Computed values

vitreous Zn2SiO4, reaction Si-O + NH3 → Si-NH2 + H-O of one molecule with one Si-O bond, for cleavage of an individual 1.63 Å Si–O bond chosen for a low-lying transition state, target Si bearing 4 O, departing O shared by 1 Si and 2 Zn at 112° and 141° to that bond / r2SCAN+rVV10 (remark: not checked against measurements; a learned potential made the glass; other bonds change too; the search is unsure in glasses with a metal; includes a lasting rearrangement of the glass) / energy of the molecule beside the bond before it reacts (relative to the free gas and the empty glass) -0.90 eV
vitreous GeSe2, reaction Se-Se + CH3OH → Se-OCH3 + H-Se of one molecule with one Se-Se bond, representative 2.35 Å Se–Se bond, attacked Se with 1 Se + 1 Ge neighbours, leaving Se with 1 Se + 1 Ge at 100° to the bond / r2SCAN+rVV10 (remark: not checked against measurements; a learned potential made the glass) / energy of the molecule beside the bond before it reacts (relative to the free gas and the empty glass) -0.47 eV
amorphous sp²-BN, reaction B-N + HCl → B-Cl + H-N of one molecule with one B-N bond, one bond chosen for a low-lying TS, d(B–N) = 1.44 Å, ∠B–N–B = 106° and 112° from this bond, 3 N on the attacked B, 3 B on the leaving N / r2SCAN+rVV10 (remark: not checked against measurements; the glass is a bond-switching model) / energy of the molecule beside the bond before it reacts (relative to the free gas and the empty glass) -0.56 eV
amorphous Nb2O5, reaction Nb-O + NH3 → Nb-NH2 + H-O of one molecule with one Nb-O bond, at one 2.05 Å bond picked as typical, with the attacked Nb bonded to 7 O, and the leaving O to 2 Nb at an angle of 110° to the bond / PBE0-D3(BJ) on r2SCAN+rVV10 geometries (remark: not checked against measurements; a learned potential made the glass; other bonds change too; the search is unsure in glasses with a metal) / energy of the molecule beside the bond before it reacts (relative to the free gas and the empty glass) -0.58 eV
borophosphosilicate glass with three B and two P to 14 Si (modelled as Si28B6P4O75), reaction Si-O + H2S → Si-SH + H-O of one molecule with one Si-O bond, at one 1.66 Å bond picked for a low transition state, with the attacked Si bonded to 4 O, and the leaving O to 1 P and 1 Si at an angle of 123° to the bond / r2SCAN+rVV10 (remark: not checked against measurements; the glass is a bond-switching model; other bonds change too; includes a lasting rearrangement of the glass) / energy of the molecule beside the bond before it reacts (relative to the free gas and the empty glass) -0.22 eV
amorphous SiO2 of ordinary density, built by bond switching, reaction Si-O + H2 → Si-H + H-O of one molecule with one Si-O bond, at one 1.61 Å bond picked as typical, with the attacked Si bonded to 4 O, and the leaving O to 2 Si at an angle of 146° to the bond / r2SCAN on r2SCAN+rVV10 geometries (remark: not checked against measurements; the glass is a bond-switching model) / energy of the molecule beside the bond before it reacts (relative to the free gas and the empty glass) 0.17 eV
vitreous TiSi2O6, reaction Si-O + NH3 → Si-NH2 + H-O of one molecule with one Si-O bond, scission of a representative 1.63 Å bond, with 4 O around the attacked silicon and 2 Si subtending 126° at the leaving oxygen / rev-vdW-DF2 on r2SCAN+rVV10 geometries (remark: not checked against measurements; a learned potential made the glass; other bonds change too; the search is unsure in glasses with a metal; counted from a lower form of the glass) / energy of the molecule beside the bond before it reacts (relative to the free gas and the empty glass) -0.55 eV
vitreous GeS2, reaction Ge-S + H2 → Ge-H + H-S of one molecule with one Ge-S bond, scission of a representative 2.26 Å bond, with 4 S around the attacked germanium and 2 Ge subtending 82° at the leaving sulfur / r2SCAN on r2SCAN+rVV10 geometries (remark: not checked against measurements; a learned potential made the glass) / energy of the molecule beside the bond before it reacts (relative to the free gas and the empty glass) 0.31 eV